rev-vdW-DF2//r²SCAN+rVV10 gives the reaction La-O-H* + SiH3(NiPr2) → La-O-SiH3* + HNiPr2 (next cycle's ligand exchange; following O-H* + LaCp3 → O-La(C5H5)2* + CpH and then O-La(C5H5)2* + H2O → O-La(C5H5)(OH)* + CpH and then O-La(C5H5)(OH)* + H2O → O-La(OH)2* + CpH; the grafted La is bonded to two O and two OH of the surface) on SiO2(101) (α-cristobalite, 4.9 single silanols/nm²) (1.63 nm² cell) (remark: r2SCAN+rVV10 missed its lab check on barriers; the reference surface relaxed to a lower form; the saddle may be that of another motion; the starting fragment isn't quite the equation's) an energy barrier from an intermediate of 0.11 eV, an E(TS) − E(separated reactants) of -1.01 eV, a reverse activation barrier E_a,r with respect to the adsorbed products of 0.19 eV and an overall barrier for reaction and desorption, taken as the largest uphill energy difference from any earlier to any later state of 0.70 eV.